Simulation summary

[transition-state theory on rev-vdW-DF2//r2SCAN+rVV10 (no better than guessing on published processes)] bare Ru(0001) surface versus an amorphous Si3N4 surface with 4.3 NH2 per nm² and 4.3 NH per nm², initial uptake of tricarbonyl(2,3-dimethylbutadiene)ruthenium after the inhibitor acetylacetone (enol) (100 Pa; a layer with a one-molecule gap in each cell wherever it stays), precursor gas at 10 Pa (remark: this method missed its lab check on sticking probabilities; first steps on ideal surfaces, not a film's selectivity; one patch of a glass that a learned potential made; the slab has a lower form; this approach missed its lab check on selectivity; uptake on Ru(0001) may be too high): orders of magnitude by which uptake on Ru(0001) is faster than on Si3N4 at 150 °C = 17.5, orders of magnitude by which uptake on Ru(0001) is faster than on Si3N4 at 250 °C = 15.0, orders of magnitude by which uptake on Ru(0001) is faster than on Si3N4 at 350 °C = 13.3